formula	symmetry	case	method	remark	result
Cs₂AuI	R3̄m	-	r2SCAN	doubtful	direction-averaged hole mass m_h (harmonic mean) 1.709 m0
WNb2C3	Amm2	-	PBEsol	-	lowest zone-centre optic mode frequency (negative when imaginary) 130.8 1/cm; electron-phonon coupling parameter 0.850; electron mean free path (EMFP) at 300 K 2.563 nm
MgSi₂O₅	Cmcm	-	PBEsol	doubtful	direction-averaged hole mass m_h (harmonic mean) 2.653 m0
TiZnSi	Cmcm	-	r2SCAN	-	density 5.247 g/cm^3; mean nearest-neighbour (NN) spacing 2.557 Å; lattice constant a 3.661 Å; cell parameter along the b axis 13.77 Å; unit-cell edge length c 3.550 Å; average distance from the Zn site to its 12 nearest neighbors 2.849 Å
ZrSiC₂	P3m1	-1.2% isotropic strain within the (0001) plane	WC	-	computed smallest valence-to-conduction band gap at the same k-point 0.580 eV
MgLa2	Cmcm	+0.5% biaxial strain in the (001) plane	r2SCAN	-	mean density of states in a window of roughly ±0.2 eV centred on E_F 1.114 states/eV per atom; strain energy 0.267 meV per atom; average in-plane normal stress (+ tensile, − compressive) 0.277 GPa
Zn₃HfTi₂N₆	C2/m	-	PBEsol	-	V/N 10.1 A^3/atom
SrBi₂O₆	P3̄1m	+4.5% isotropic strain within the (101̄0) plane	r2SCAN+SOC	-	strain energy 23.32 meV per atom; average in-plane normal stress (+ tensile, − compressive) 4.957 GPa
LaScNi2Sn2	P-3m1	-	HISS	-	compression modulus 96 GPa
BaMgPF	P4/nmm	-	PET-OMAD-S (machine-learned potential)	-	C44 27.52 GPa; isotropic Poisson ratio (VRH) 0.254; longitudinal acoustic velocity (polycrystalline average) 4.588 km s⁻¹; aggregate shear-wave velocity V_S 2.636 km s⁻¹; Debye temperature from elastic constants 312.4 K
vacancy-ordered double perovskite Rb₂SnBr₆	-	+2.25% isotropic strain within the (001) plane	PET-MAD-S 1.6 (machine-learned potential)	-	V/N 34.8 A^3/atom
CaMgZnAl	F4̄3m	at a pressure of 6 GPa	OFR2	-	mean density of states in a window of roughly ±0.2 eV centred on E_F 0.273 states/eV per atom; ⟨v_F⟩ 9.662 10⁵ m/s
Cs₂SrCdCl₆	Fm3̄m	-	HSE06	-	V/N 33.0 A^3/atom
ZrNi₆Al	P4/mmm	at a pressure of 16 GPa	EAM (force field)	-	lowest zone-centre optic mode frequency (negative when imaginary) 144.9 1/cm
CrAu5	Cmmm	-	r2SCAN	-	V/N 17.2 A^3/atom
Y₆ZnAg	I4/mmm	-	MS-B86bl	-	V/N 28.8 A^3/atom